First-principles data

| formula | space group | system | functional | result |
|---|---|---|---|---|
| K2Se3 | Cmc2_1 | - | r²SCAN+rVV10 | G-modulus 12 GPa; elastic modulus (E) 30 GPa |
| Ca2HBr2F | P-4m2 | - | DFT-r2SCAN | net magnetic moment μ 0.0 Bohr magnetons per atom |
| Y5Zr6NbN12(112) surface | P4/mmm | - | DFT-PBEsol | vacuum work function 2.2 eV |
| rhombohedral BiFeO3 | - | - | r²SCAN+U+rVV10 | maximum longitudinal piezoelectric strain coefficient 65.1 pC/N; e33,max 4.77 C m⁻²; max. clamped-film piezoelectric constant e31,f 5.12 C m⁻²; hydrostatic charge constant (dh) 23.5 pC/N; lowest principal piezoelectric d coefficient (E ∥ polar axis) 4.3 pC/N; maximum shear piezoelectric coefficient 124.4 pC/N |
| Ba2AuP | Fm-3m | - | r²SCAN+rVV10 | net magnetic moment μ 0.0 Bohr magnetons per atom |
| MgPt5Si | P4/mmm | - | DFT-r2SCAN | net magnetic moment μ 0.0 Bohr magnetons per atom |
| In2TeS4 | I4/m | - | r²SCAN+rVV10, without spin-orbit coupling, over all directions | me* 0.33 m_e |
| Ag2CdGeO4 | Pmn2_1 | - | HSE06+D3 | calculated band gap 1.4 eV |
| Na4GaVO4 | R-3m | wavelength: 633, thickness: 10 | r²SCAN+U | colour coordinate a* 5; b* value 58; C* (CIE L*C*h) 58; total solar absorptance of a smooth, flat surface 52 %; light transmittance τv of a layer of thickness 10 nm under daylight illumination 93 %; width of the spectral range with hyperbolic behavior 2.11 eV |
| Sc2SnSe4 | Pnma | - | r²SCAN+rVV10 | crystallographic density Dx 4.97 g/cm³; ΔE vs. competing phases 25 meV atom⁻¹; cohesive energy 4.77 eV/atom |
| KBa6In2O6 | I4/mmm | - | DFT-PBEsol | bulk modulus K 51 GPa |
| BeAl2Se4 | Pmn2_1 | - | DFT-r2SCAN | high-frequency dielectric constant ε∞ (r2SCAN) 5.51 |